When the (100) surface of Pr4CuS3 [I4/mmm] is calculated with DFT-r2SCAN, the electron work function is 2.79 eV.
When Y6FeSb2 [P-62m] is calculated with PBEsol+DMFT at 600 K with a fixed double counting, the magnetic-ion character at the poorer band edge in DMFT, set to 0 if gapless or if a wide band determines the gap is 0.00 % and the mean persistent Fe moment (DMFT) is 0.67 Bohr magnetons.